DFT results

transition-state theory on r²SCAN+rVV10 (no better than guessing on published processes) gives the initial uptake of tricarbonyl(trimethylenemethane)ruthenium with no inhibitor on bare Ru(0001) versus amorphous Si3N4 with 4.3 F and 4.3 NH per nm² (precursor at 10 Pa) (remark: this method missed its lab check on sticking probabilities; first steps on ideal surfaces, not a film's selectivity; one patch of a glass that a learned potential made; the limits are for a further step that takes 1 s or no time; the slab has a lower form; this approach missed its lab check on selectivity; uptake on Ru(0001) may be too high; uptake on fluorinated Si3N4 may be too low) a lower limit of log10 of the uptake rate on Ru(0001) over that on fluorinated Si3N4 (250 °C) of 12.9, a lower limit of log10 of the uptake rate on Ru(0001) over that on fluorinated Si3N4 (350 °C) of 11.6, a upper limit of log10 of the uptake rate on Ru(0001) over that on fluorinated Si3N4 (250 °C) of 15.1 and a upper limit of log10 of the uptake rate on Ru(0001) over that on fluorinated Si3N4 (350 °C) of 14.3.